DFT results

Calculations on Y on Hf's site next to interstitial Li in monoclinic HfO2 (P21/c) (charge -1, spin 1/2, about C1 symmetry, nucleus: Hf with 7 O at 2.05 to 2.23 Å, 3.31 Å from the atom with the most spin) with PBEsol on HSE06 geometries (remark: this charge is never the stable one) yield a site spin magnetisation (Voronoi-cell integration) of 0.037 electrons.

Calculations on Sb on Sn's site next to Zn on Sn's site in rutile SnO2 (P42/mnm) (charge +1, spin 1, about C1 symmetry, nucleus: Sn with 6 O at 2.00 to 2.16 Å, 2.16 Å from the atom with the most spin, mean of 2 alike) with hybrid DFT (HSE06) yield a site spin magnetisation (Voronoi-cell integration) of -0.007 electrons, a net s-electron spin within the atom's projector augmented-wave sphere of -0.003 electrons, an integrated p spin density inside the atomic PAW sphere of -0.007 electrons, a d-projected spin magnetization within the atom's PAW sphere of -0.003 electrons and a f-projected spin magnetization within the atom's PAW sphere of 0.001 electrons.

With PBEsol on HSE06 geometries, we obtain for an Y dopant on a La site neighboring H in an interstitial position (Y(La)–H(i)) in hexagonal lanthanum oxide (#164) (charge 0, spin 1/2, about Cs symmetry, nucleus: La with 7 O at 2.36 to 2.76 Å, 4.81 Å from the atom with the most spin, mean of 2 alike) (remark: this charge is never the stable one) a site spin magnetisation (Voronoi-cell integration) of 0.005 electrons.

Calculations on a B dopant on an Al site neighboring a Ga dopant on an Al site (B(Al)–Ga(Al)) in wurtzite aluminum nitride (#186) (charge +1, spin 1/2, about C1 symmetry, nucleus: Al with 4 N at 1.86 to 1.88 Å, 1.88 Å from the atom with the most spin, the lower in isotropic coupling's size of 2 such) with PBEsol on HSE06 geometries yield a site spin magnetisation (Voronoi-cell integration) of 0.002 electrons.

Calculations on Al on Hf's site next to Si on Hf's site in HfZrO4 (Pc) (polar orthorhombic phase, Hf and Zr in alternate (001) planes, charge 0, spin 1/2, about C1 symmetry, nucleus: Si with 4 O at 1.67 to 1.70 Å, part of the defect, 2.86 Å from the atom with the most spin) with DD-PBE0 on HSE06 geometries (remark: a lower, rearranged state exists) yield a site spin magnetisation (Voronoi-cell integration) of -0.001 electrons.

With hybrid DFT (HSE06), we obtain for Bi on a lattice site neighboring C on a lattice site (Bi(Si)–C(Si)) in diamond cubic silicon (#227) (charge 0, spin 1/2, about C3v symmetry, nucleus: Si with 4 Si at 2.35 to 2.36 Å, 5.6 Å from the atom with the most spin, mean of 3 alike) a site spin magnetisation (Voronoi-cell integration) of 0.009 electrons, a net s-electron spin within the atom's projector augmented-wave sphere of 0.002 electrons and an integrated p spin density inside the atomic PAW sphere of 0.002 electrons.

Calculations on a Ge dopant on a Hf site (Ge(Hf)) in zircon-type hafnium silicate (charge +1, spin 1/2, about C1 symmetry, nucleus: Si with 4 O at 1.57 to 1.67 Å, 1.67 Å from the atom with the most spin) with hybrid DFT (HSE06) yield a site spin magnetisation (Voronoi-cell integration) of -0.013 electrons, a net s-electron spin within the atom's projector augmented-wave sphere of -0.003 electrons, an integrated p spin density inside the atomic PAW sphere of -0.009 electrons and a d-projected spin magnetization within the atom's PAW sphere of -0.004 electrons.

With hybrid DFT (HSE06), we obtain for C on a lattice site neighboring the vacancy (C(Ge)–V(Ge)) in diamond-cubic germanium (at the measured lattice, charge -2, spin 1, about Cs symmetry, nucleus: Ge with 3 Ge at 2.49 to 2.52 Å, 4.19 Å from the atom with the most spin, mean of 2 alike) a site spin magnetisation (Voronoi-cell integration) of 0.181 electrons, a net s-electron spin within the atom's projector augmented-wave sphere of 0.051 electrons, an integrated p spin density inside the atomic PAW sphere of 0.069 electrons and a d-projected spin magnetization within the atom's PAW sphere of 0.001 electrons.

Calculations on a Ga dopant on an Al site neighboring a Hf dopant on an Al site (Ga(Al)–Hf(Al)) in corundum (alumina) (charge 0, spin 1/2, about C3 symmetry, nucleus: Hf with 6 O at 2.04 to 2.09 Å, part of the defect, 2.67 Å from the atom with the most spin) with PBEsol on HSE06 geometries (remark: this charge is never the stable one) yield a site spin magnetisation (Voronoi-cell integration) of 0.195 electrons.

Calculations on a Zr dopant on a Si site neighboring an O interstitial (Zr(Si)–O(i)) in alpha-quartz silica (charge +1, spin 1/2, about C1 symmetry, nucleus: Si with 4 O at 1.60 to 1.63 Å, 4.16 Å from the atom with the most spin) with DD-PBE0 on HSE06 geometries yield a site spin magnetisation (Voronoi-cell integration) of 0.000 electrons.

Calculations on a Co dopant on a Si site (Co(Si)) in sinoite (disilicon dinitride oxide) (charge -1, spin 2, about C1 symmetry, nucleus: Si with 1 O at 1.63 Å and 3 N at 1.68 to 1.73 Å, 3.01 Å from the atom with the most spin) with DD-PBE0 on HSE06 geometries yield a site spin magnetisation (Voronoi-cell integration) of 0.009 electrons.

Calculations on As on N's site next to Fe on Ga's site in wurtzite GaN (P63mc) (charge 0, spin 5/2, about C3v symmetry, nucleus: Fe with 3 N at 1.95 Å and 1 As at 2.30 Å, part of the defect and with the most spin) with r²SCAN on HSE06 geometries yield a site spin magnetisation (Voronoi-cell integration) of 3.853 electrons.

With DD-PBE0 on HSE06 geometries, we obtain for Ir in an interstitial position (Ir(i)) in 4H-silicon carbide (4H polytype, charge +2, spin 1/2, about Cs symmetry, nucleus: Ir with 6 C at 2.17 to 2.36 Å and 5 Si at 2.18 to 2.63 Å, part of the defect and with the most spin) (remark: this charge is never the stable one; sensitive to the k-mesh) a site spin magnetisation (Voronoi-cell integration) of 0.439 electrons.

With PBEsol on HSE06 geometries, we obtain for a Ge dopant on a Zr site neighboring a Nb dopant on a Zr site (Ge(Zr)–Nb(Zr)) in monoclinic zirconia (charge 0, spin 1/2, about C1 symmetry, nucleus: Nb with 7 O at 1.94 to 2.30 Å, part of the defect, 3.88 Å from the atom with the most spin) (remark: this charge is never the stable one) a site spin magnetisation (Voronoi-cell integration) of 0.021 electrons.

With r²SCAN on HSE06 geometries, we obtain for an Y dopant on a Ge site (Y(Ge)) in α-quartz germanium dioxide (charge 0, spin 1/2, about C1 symmetry, nucleus: Y with 6 O at 2.04 to 3.05 Å, part of the defect, 2.48 Å from the atom with the most spin) (remark: a lower, rearranged state exists) a site spin magnetisation (Voronoi-cell integration) of -0.009 electrons.

Calculations on a Na dopant on a Mg site neighboring a Ti dopant on a Mg site (Na(Mg)–Ti(Mg)) in rock-salt magnesium oxide (charge -1, spin 1, about C2v symmetry, nucleus: Ti with 6 O at 2.13 to 2.20 Å, part of the defect and with the most spin) with hybrid DFT (HSE06) yield a site spin magnetisation (Voronoi-cell integration) of 1.679 electrons, a net s-electron spin within the atom's projector augmented-wave sphere of 0.009 electrons, an integrated p spin density inside the atomic PAW sphere of 0.011 electrons and a d-projected spin magnetization within the atom's PAW sphere of 1.588 electrons.

Calculations on an Al dopant on a Si site neighboring an Al dopant on a Si site (Al(Si)–Al(Si)) in zircon (ZrSiO4) (charge -1, spin 1/2, about Cs symmetry, nucleus: Al with 4 O at 1.70 to 1.81 Å, part of the defect, 1.81 Å from the atom with the most spin) with r²SCAN on HSE06 geometries (remark: this charge is never the stable one) yield a site spin magnetisation (Voronoi-cell integration) of -0.008 electrons.

With PBEsol on HSE06 geometries, we obtain for Co on a lattice site (Co(C)) in cubic diamond (carbon) (charge -1, spin 1, about C3v symmetry, nucleus: Co with 4 C at 1.76 Å, part of the defect and with the most spin) a site spin magnetisation (Voronoi-cell integration) of 1.010 electrons.

Calculations on a Si dopant on an As site neighboring the As vacancy (Si(As)–V(As)) in zinc-blende gallium arsenide (charge -1, spin 1/2, about C1 symmetry, nucleus: Ga with 3 As at 2.50 to 2.62 Å and 1 Ga at 2.90 Å, 3.58 Å from the atom with the most spin) with r²SCAN on HSE06 geometries (remark: this charge is never the stable one) yield a site spin magnetisation (Voronoi-cell integration) of 0.040 electrons.

With PBEsol on HSE06 geometries, we obtain for Ni on Si's site in zinc-blende SiGe (F-43m) (an ordered alloy, charge -2, spin 1, about C3v symmetry, nucleus: Si with 4 Ge at 2.37 to 2.41 Å, 3.84 Å from the atom with the most spin, mean of 3 alike) (remark: not a gapped ground state in this method) a site spin magnetisation (Voronoi-cell integration) of 0.029 electrons.

With DD-PBE0 on HSE06 geometries, we obtain for a Sb dopant on an Y site (Sb(Y)) in cubic yttrium oxide (#206) (charge -3, spin 1/2, on the Y site with 6 O at a mean 2.28 Å, about C2 symmetry, nucleus: Y with 6 O at 2.18 to 2.37 Å, 3.29 Å from the atom with the most spin, mean of 2 alike) (remark: this charge is never the stable one) a site spin magnetisation (Voronoi-cell integration) of 0.032 electrons.

Calculations on an O dopant on a P site neighboring H in an interstitial position (O(P)–H(i)) in zinc-blende gallium phosphide (charge +1, spin 1/2, about Cs symmetry, nucleus: Ga with 4 P at 2.35 to 2.36 Å, 3.73 Å from the atom with the most spin, mean of 2 alike) with hybrid DFT (HSE06) (remark: this charge is never the stable one) yield a site spin magnetisation (Voronoi-cell integration) of 0.019 electrons, a net s-electron spin within the atom's projector augmented-wave sphere of 0.004 electrons, an integrated p spin density inside the atomic PAW sphere of 0.009 electrons and a d-projected spin magnetization within the atom's PAW sphere of 0.004 electrons.